Computed values

Within rev-vdW-DF2//r²SCAN+rVV10, the reaction Ga(CH3)3(g) → Ga(CH3)2* + CH3* (dissociative adsorption; Ga(CH3)2 goes to the N atom and CH3 to the Ga atom) at two bonded surface atoms (bare Ga and bare N) on clean (10$\bar{1}$0) face of GaN in which one magnesium atom occupies the nearest like surface site sharing no bond with the reaction site (surface cell area 1.32 nm²) (remark: r2SCAN+rVV10 missed its lab check on barriers; a lower path may exist) is found to have an activation barrier from the adsorbed state of 0.04 eV, a saddle-point energy relative to the separated reactants of -1.49 eV and a reverse activation energy of 0.66 eV.
A Ti atom (bonded to 4 O, and to O of the surface) of intact adsorbed Ti(OMe)4 on Ir(111)-(2×2) with 0.25 ML of O in fcc sites (at a coverage of 0.98/nm²) was studied in r²SCAN+rVV10 (remark: a bond of the surface opens), where its shortest Ti–O bond equals 1.80 Å, its longest Ti-O bond distance equals 2.08 Å, its adsorbate–substrate bond distance d(Ti–O) equals 1.76 Å and its vertical distance above the highest heavy atom of the adsorbate-free surface equals 1.4 Å.